DFT results

With MACE-MPA-0 (machine-learned potential), we obtain for GeSn5C2 [P3m1, trigonal] an E_f of 0.56 eV per atom.
With DFT-r2SCAN, we obtain for Cu2CdSiSe2Te2 [Fmm2, orthorhombic] an E_f of -0.33 eV per atom.
Calculations on BeAg2SnTeSe3 [P1, triclinic] with optB86b-vdW (remark: doubtful: it includes the strain energy of another functional's geometry) yield an E_f of -0.28 eV per atom.
Calculations on Pd2AuZn6 [P-62m, hexagonal] with DFT-r2SCAN yield an E_f of -0.30 eV per atom.
With vdW-DF3-opt1, we obtain for Na2CdGeS4 [I-42m, tetragonal] an E_f of -0.88 eV per atom.
Calculations on B2NSb [I-42d] with DFT (LDA) (remark: doubtful: it includes the strain energy of another functional's geometry) yield an E_f of 0.06 eV per atom.
With vdW-DF2, we obtain for In3GaSb4 [P-4m2, tetragonal] an E_f of -0.14 eV per atom.
Calculations on LaNiCuGa [R3m, rhombohedral] with vdW-DF-cx yield an E_f of -0.43 eV per atom.
With DFT-PBEsol, we obtain for Be2Zn3Se5 [R3m, rhombohedral] an E_f of -0.68 eV per atom.
Calculations on KTlH2F4 [I422] with vdW-DF2 yield an E_f of -2.21 eV per atom.
With DFT-r2SCAN, we obtain for BaPbC4N4S4 [C2] an E_f of -0.30 eV per atom.
Calculations on Sc2ZrTiAu8 [I4/mmm, tetragonal] with DFT-HSE06 yield an E_f of -0.73 eV per atom.